Calculated properties

Compound; Symmetry; System; Method; Remark; Result; experiment
cubic Y2O3; Ia-3; Ca on Y's site, on the 8a site with 6 O neighbours at a mean 2.28 Å; DD-RSH-CAM; "the host's gap may be too wide; this method missed its lab check"; "E(+/-) - E_VBM 1.91 eV; E_CBM - E(+/-) 5.17 eV"; -
interstitial metal atom, Ti, in a-SiN:H with hydrogen concentration of 20 at.%; -; averaged over cells with only the lowest-energy site of each counted; HSE06 on r2SCAN geometries; "not checked against measurements; the glass is a bond-switching model"; E(3+/+) - E_VBM 1.29 eV; -
m-hafnia; -; W interstitial defect; DD-RSH-CAM; "a lower state may be missing; spin-orbit coupling matters here, and is left out; less sure for a partly filled d or f shell; a charge may not be stable; this method missed its lab check"; "E(0/-) - E_VBM 5.91 eV; E_CBM - E(0/-) 0.93 eV"; -
wurtzite zinc oxide; P6₃mc; Os at the Zn position, most favourable atomic arrangement for each defect charge; r2SCAN; not checked against measurements; "E(3+/2+) - E_VBM 0.23 eV; dε(+3/+2)/dP, referenced to the VBM -39 meV/GPa; d[E_C − ε(+3/+2)]/dP 49 meV/GPa"; -
Si2N2O; Cmc21; Sb on Si's site, net spin 0 μB at charge -1 and 1 μB at charge -2; HSE06; "one charge is never the lowest (negative U); the same atoms are lower as another defect"; "E(-/2-) - E_VBM 5.81 eV; E_CBM - E(-/2-) 0.78 eV"; -
ferroelectric lithium tantalate; R3c; Cl interstitial defect; r2SCAN with HSE06 band edges; "a lower state may be missing; the guest may have taken a host atom's site; the host's gap is unsure"; "E(3+/+) - E_VBM 1.86 eV; E_CBM - E(3+/+) 3.57 eV"; -
zincblende gallium phosphide; -; Mn at the Ga position; HSE06; "may be too deep; less sure for a partly filled d or f shell; this method missed its lab check"; "E(0/-) - E_VBM 0.37 eV; E_CBM - E(0/-) 1.89 eV"; GaP (F-43m): defect level above the valence band 400 meV (for Mn, acceptor, Ga site), defect level above the valence band 0.38775 eV (for Mn, acceptor, infrared absorption)
monoclinic zirconium dioxide; P2₁/c; vanadium at the Zr position, most favourable atomic arrangement for each defect charge; HSE06; not checked against measurements; "E(+/0) - E_VBM 1.79 eV; dε(+1/0)/dP, referenced to the VBM -8 meV/GPa; d[E_C − ε(+1/0)]/dP 5 meV/GPa"; -
4H-silicon carbide; P6₃mc; H interstitial defect paired with O at the C position, cubic-like C lattice site (k), N↑ − N↓ = 1 at charge 0 and 0 at charge -1 (moments in μB), local-minimum but not lowest-energy structure at charge 0; DD-r2SCAN; -; "E(0/-) - E_VBM 3.17 eV; E_CBM - E(0/-) 0.33 eV"; -
β-gallium(III) oxide; C2/m; Zn at the Ga position paired with Be at the Ga position, most favourable atomic arrangement for each defect charge; r2SCAN; not checked against measurements; "E(0/-) - E_VBM 0.32 eV; dε(0/-1)/dP, referenced to the VBM -26 meV/GPa; d[E_C − ε(0/-1)]/dP 71 meV/GPa"; -
Zn2SnO4; P4122; interstitial As; DD-RSH-CAM; "a lower state may be missing; the guest may have taken a host atom's site; an unsure finite-size correction; the host's gap may be too wide; this method missed its lab check"; "E(5+/3+) - E_VBM 2.83 eV; E_CBM - E(5+/3+) 1.95 eV"; -
wurtzite gallium nitride; -; Mg at the Ga position paired with Cd at the Ga position, total magnetic moment 2 μB for q = 0 and 1 μB for q = -1; HSE06; -; "E(0/-) - E_VBM 0.36 eV; E_CBM - E(0/-) 2.85 eV"; -
ordered AlSb₀.₁₂₅As₀.₈₇₅; F4̄3m; Ge at the As position, ordered-alloy host, Wyckoff position 24g, coordinated by 4 Al atoms (mean bond length 2.47 Å); DD-RSH-CAM; "may be too deep; this method missed its lab check"; "E(0/-) - E_VBM 0.52 eV; E_CBM - E(0/-) 1.27 eV"; -
BiSbTe₃; P2/m; Be at the Sb position, atomically ordered alloy; DD-RSH-CAM + a hydrogenic model with r2SCAN's band mass; "an unsure finite-size correction; spin-orbit coupling matters here, and is left out; this method missed its lab check"; "E(0/-) - E_VBM 0.00 eV; E_CBM - E(0/-) 0.47 eV"; -
zirconium silicate (ZrSiO₄); I4₁/amd; Ru at the Si position; G₀W₀@r2SCAN + r2SCAN relaxation energies; "less sure for a partly filled d or f shell; an unsure finite-size correction; the carriers may be the host's own; a charge may not be stable; the host's gap may be too narrow; not converged with the cell's size; not checked against measurements"; E(3-/4-) - E_VBM 6.54 eV; -
ordered Ga₀.₅Al₀.₅Sb; P4̄m2; Si interstitial defect, atomically ordered alloy; r2SCAN+rVV10 with HSE06 band edges; "a lower state may be missing; spin-orbit coupling matters here, and is left out"; "E(2+/0) - E_VBM 0.65 eV; E_CBM - E(2+/0) 0.44 eV; E(0/-) - E_VBM 0.96 eV; E_CBM - E(0/-) 0.13 eV"; -